Simulation summary

1. ordered Bi2S1.5Te1.5, As replacing S (As_S) (3-fold site) in a sheet, substitution level 1/6: r²SCAN largest spin moment on one atom 0.240 μB
2. HfVO4 (P21): r²SCAN largest spin moment on one atom 0.830 μB
3. hexagonal BaI2, Te replacing I (Te_I) (11-fold site), with 5.56% tellurium: PBEsol (remark: doubtful) largest spin moment on one atom 0.545 μB
4. CuKMnS2 (I-4m2), (100) slab, film thickness 7.8 Å: PBEsol largest spin moment on one atom 4.143 μB
5. Ge2N4Si (I-42d), neutral Ge vacancy (V_Ge), periodic cell with 28 atoms: r²SCAN (remark: doubtful) largest spin moment on one atom 0.544 μB
6. F4MnNa (P21/c), (001) slab, film thickness 5.6 Å: PBE largest spin moment on one atom 3.590 μB
7. IK (Immm), Te replacing I (Te_I), 1-in-16 doping, with -2.25% equibiaxial strain parallel to (110): PBEsol (remark: doubtful) largest spin moment on one atom 0.338 μB
8. MnO3Sn (R3c): r²SCAN largest spin moment on one atom 4.056 μB
9. HfNbO8Ti2 (Cmm2): vdW-DF-C09 largest spin moment on one atom 0.220 μB
10. CdMnTe2 (Pmn21), (100) surface, 4.6 Å film: PBE+U (remark: not the ground state) largest spin moment on one atom 4.571 μB
11. tolbachite (CuCl2) (C2/m), sheet, 2 layers: PBE+D4 largest spin moment on one atom 0.526 μB
12. brucite-type H2NiO2, 2D slab, 4-layer stack: HSE03 largest spin moment on one atom 1.727 μB
13. NiO6PbSrW (F-43m): PBEsol largest spin moment on one atom 1.580 μB
14. Al3C4O4V3 (Pm): HSEsol largest spin moment on one atom 1.286 μB
15. FeIn2O4 (Fd-3m): PBE largest spin moment on one atom 3.691 μB
16. ilmenite-type MnNiO3 (R-3): PBEsol (remark: not the ground state; doubtful) largest spin moment on one atom 2.858 μB [experiment: ordered moment 2.2 μB (for Mn, neutron diffraction)]
17. FeNaO2 (R-3m), (11-20) slab, film thickness 7.1 Å: LDA largest spin moment on one atom 2.568 μB
18. SnO2, (001) film, about 8 Å thick, with V for the outermost Sn: HSE06 largest spin moment on one atom 1.033 μB
19. AsMnO6P (P312): LDA+U largest spin moment on one atom 4.620 μB
20. AuBe5-type Ni5Zr, Y replacing Zr (Y_Zr), substitution level 1/4: PBE largest spin moment on one atom 0.329 μB
21. GaGdMg (P-62m), (10-10) slab, film thickness 18.8 Å: PBEsol largest spin moment on one atom 7.051 μB
22. Cr2SiO4 (Fdd2): PBE largest spin moment on one atom 3.174 μB
23. Cr2O6V (P42/mnm), (001) slab, film thickness 4.3 Å: rSCAN largest spin moment on one atom 2.252 μB
24. In5AlAs6 (P3m1), neutral As vacancy (site 3 of 6), 36-atom cell: r²SCAN largest spin moment on one atom 0.074 μB